DFT results

[HSE] SnIn6Ca (P4/mmm, no. 123), neutral missing In atom (site 2 of 2), 32-atom cell: electronic density of states near the Fermi level (within about 0.4 eV) = 0.393 states/eV per atom
[r²SCAN] AgMgBa (Pnma, no. 62), (001) surface plane, 9.0 Å film: WF = 2.15 eV
[vdW-DF-cx] Cu3AsS4 (P-43m), Mg substituting for As, 1 in 4: electronic density of states near the Fermi level (within about 0.4 eV) = 0.458 states/eV per atom
[DFT-LDA] Sc3AlN4 (P-43m): G_Hill = 51.01 GPa, Young's modulus E in the Hill approximation = 138.8 GPa, mixing enthalpy with respect to F-43m AlN and F-43m ScN = 75.84 meV/atom, ν_VRH = 0.360, longitudinal acoustic velocity (polycrystalline average) = 8.163 km/s, shear sound speed (polycrystalline) = 3.814 km/s
[r²SCAN] In7GaP4As4 (Pmm2), neutral In vacancy (site 2 of 4), 32-atom cell, from the pure elements (remark: doubtful): formation energy E_f = 3.97 eV
[r²SCAN] Al6Zn3La2 (P-62m, no. 189): atomic volume = 20.2 A^3/atom
[HISS] NiPdSb (F-43m, no. 216), (110) surface plane, 10.4 Å film: calculated energy band gap = 0.00 eV
[HSE] VB3 (R-3m, no. 166), (11-20) surface plane, 5.8 Å film: WF = 4.85 eV
[DFT-LDA] SnInCu (F-43m, no. 216): electronic density of states near the Fermi level (within about 0.2 eV) = 0.369 states/eV per atom, ⟨v_F⟩ = 11.91 10⁵ m/s
[vdW-DF2] GaIn2As2Sb (I-4m2, no. 119), (100) surface plane, 4.3 Å film: ionisation energy = 4.91 eV
[GGA-PBEsol] Zr6HfSc (Amm2, no. 38), neutral native Sc interstitial, 32-atom cell: electronic density of states near the Fermi level (within about 0.4 eV) = 1.075 states/eV per atom
[r²SCAN] Ta2ZrBa3O9 (P4/mmm, no. 123), N on the O site (site 2 of 4), 1 in 18: substitution energy E_sub = 2.53 eV
[r2SCAN+SOC] BaAu2InSn (P4/nmm), (110) surface, 7.3 Å film: WF = 3.60 eV
[HSE] W3Mg4TeO16 (C2, no. 5): calculated energy band gap = 4.70 eV
[GGA-PBEsol] Sr3Ga2O6 (I4/mmm): formation enthalpy = -2.51 eV per atom
[r2SCAN+SOC] HfCuSiAs (P4/nmm), (100) surface, 5.4 Å film: surface formation energy = 1.92 J/m2